DFT results

Q: What does DFT (r2SCAN) give for YSc$_{2}$AlN$_{4}$ (C2/m)?
A: The electron effective mass is 0.32 electron masses.

Task: estimate the rVV10 result for tetrafluorosilane (C2/c) (on the lattice of GeF4).
Answer: electron effective mass 0.63 electron masses

Q: What does EV93 give for CsSe$_{3}$ (P-1) (on the lattice of CsS3)?
A: The electron effective mass is 0.69 electron masses.

Task: estimate the DFT (PBEsol) result for YScSe$_{2}$O$_{6}$F$_{2}$ (Pm) (+1.6% biaxial strain in the (010) plane) (remark: doubtful).
Answer: electron effective mass 2.40 electron masses